Simulation summary

## Pt6MoCr (#187)
LDA (VWN) results
net moment: 0.34 μB/atom

## Cu2Pt2Co (#160), (11-20) surface plane, 5.3-Å-thick slab
HSE06 hybrid DFT results
net moment: 0.50 μB/atom

## CuNi3Fe2 (#123), (110) surface plane, 5.3-Å-thick slab
r2SCAN meta-GGA results
net moment: 1.37 μB/atom

## Mn3Sn (P63/mmc), (0001) surface, 4.2 Å film
GGA-PBEsol results
net moment: 1.86 μB/atom

## Zn2Ni3Mn (#164), (10-10) surface plane, 10.4-Å-thick slab
HSE06 hybrid DFT results
net moment: 0.97 μB/atom

## CrK2FrO4 (#121), (100) surface plane, 6.4-Å-thick slab
HSE06 hybrid DFT results
net moment: 0.12 μB/atom

## ZnGdPO (#166), (11-20) surface plane, 5.8-Å-thick slab
HSE06 hybrid DFT results
net moment: 1.75 μB/atom

## CrPdP (P-62m), (10-10) surface, 21.9 Å film
HSE06 hybrid DFT results
net moment: 1.08 μB/atom

## Co3Fe (#164), (10-10) surface plane, 6.4-Å-thick slab
HSE06 hybrid DFT results
net moment: 2.18 μB/atom

## PdCo2Fe3 (#123), (110) surface plane, 3.8-Å-thick slab
PBEsol+SOC results
net moment: 2.12 μB/atom

## Bi2NiTi4 (#140), (101) surface plane, 10.8-Å-thick slab
GGA-PBEsol results
net moment: 0.07 μB/atom

## NiCoRu2 (#47)
DFT-LDA results
net moment: 0.26 μB/atom